Simulation summary

PBEsol gives SnPbGe4S2Te4 in Cm, monoclinic an electron effective mass of 0.21 m_e.
rSCAN gives LiAgCaPbBr6 in R3 an electron effective mass of 0.96 m_e.
PBEsol predicts that Cd3Mg3S2Se4 in P-3m1, trigonal has an electron effective mass of 0.27 m_e.
r2SCAN predicts that Ba2CaTe3 in P-3m1, trigonal has an electron effective mass of 0.38 m_e.
MS2 predicts that CsBeBr2Cl in Cmc2_1, orthorhombic has an electron effective mass of 0.40 m_e.
r2SCAN predicts that Ca2Nb2O7 in C2/m (remark: doubtful) has an electron effective mass of 2.55 m_e.
r²SCAN-L predicts that SbOCl2Br in C2/m, monoclinic has an electron effective mass of 1.24 m_e.
rVV10 gives InAl3P3Sb in P3m1, trigonal (remark: doubtful: the gap is so narrow that the bands may be inverted) an electron effective mass of 0.15 m_e.